Computed values

zincblende gallium arsenide, W at an interstitial site (W_i), charge +3, spin 3/2, about Td symmetry, nucleus: As with 4 Ga at 2.45 to 2.47 Å, 6.33 Å from the atom with the most spin, mean of 24 alike / PBEsol on HSE06 geometries (remark: the isotropic part lacks core polarization; in a test radical the isotropic part was over 25% off the all-electron value) / Fermi contact hyperfine constant of ⁷⁵As 0.69 MHz / ⁷⁵As anisotropic HFCC (A∥ − A_iso)/2 0.55 MHz